Computed values

Compound  Space group  Case  Method  Remark  Isotropic ²⁵Mg hyperfine coupling a [MHz]  Axial ²⁵Mg hyperfine coupling b (A∥ = a + 2b) [MHz]
MgO  Fm-3m  Cu on Mg's site, charge +1, spin 1, about Oh symmetry, nucleus: Mg with 6 O at 2.07 to 2.21 Å, 4.24 Å from the atom with the most spin, mean of 6 alike  hybrid DFT (HSE06)  the isotropic part lacks core polarization  -0.36  -0.19